Calculated properties

Within hybrid DFT (HSE06), the (01-1) triclinic C18H36La2O18S6 surface (P-1, no. 2) (top layer H (out of CH2), then O, H (out of H2S), half a plane of H, HS (out of H2S), CH (out of CH2) and CO, from the bulk band edges) is found to have an electron affinity of 0.8 eV.

the (011) orthorhombic Sn2Pt2VSc surface (Pmn21, no. 31) (top layer Sn, then ScPtSn, from the bulk band edges) was studied in hybrid DFT (HSE06), where its electron affinity equals 3.8 eV.

Within hybrid DFT (HSE06), the (011) surface of AgMnPO4 (P-1) (ending in 2 O over 2 O and Ag2MnP2, from the bulk band edges) is found to have an electron affinity of 3.2 eV.

The (10-12) surface of AgScS2 (P-3m1) (ending in S over AgSc, from the bulk band edges) was studied in DFT (r2SCAN), where its electron affinity equals 4.5 eV.